Calculated properties

Calculations on ordered Cs2Te0.5Se2.5 [Cm] with mBJ yield a hole mass (harmonic mean over directions) of 3.635 m_e. With HSE06, we obtain for a Sb-for-Si substitution (SbSi) in BaZn2Si2O7 [Cmcm] (substituted fraction x = 1/4) a lattice constant a of 12.82 Å, a lattice constant b of 8.309 Å, a lattice constant c of 6.646 Å, a mean distance from the doped site to its 4 nearest neighbours of 1.967 Å and a change in volume per atom of 4.248 %. Calculations on NaAg2Cl3 [I4/mmm] with PBEsol (remark: without LO-TO splitting) yield a highest zone-center phonon frequency of 198 cm⁻¹. Calculations on a (0001)-oriented Co2Ni3Cu surface [P-3m1] (film thickness 18.2 Å) with r²SCAN+rVV10 yield a density of states within about 0.2 eV of the Fermi level of 0.887 states/eV per atom, a spin polarisation near the Fermi level of -72.03 % and a largest spin moment on one atom of 2.009 μB. Calculations on a neutral vacant Pd site (VPd) in Pt4Pd4Bi [I4/mmm] (27-atom simulation cell, with respect to the elemental phases) with r²SCAN+SOC (remark: doubtful: it includes the strain energy of another functional's geometry) yield a formation energy of 0.76 eV. Calculations on ordered Cd0.6Zn0.4Se0.4Te0.6 [Imm2] with r2SCAN yield a formation energy of -0.63 eV per atom. With HSE12s, we obtain for La2Cu3Al [P63/mmc] a density of states within about 0.4 eV of the Fermi level of 0.389 states/eV per atom. With r²SCAN+rVV10, we obtain for a neutral Ni-on-Ge antisite defect (NiGe) in NiIn2GeO6 [R3] (40-atom simulation cell, with respect to the elemental phases) a formation energy of 2.80 eV.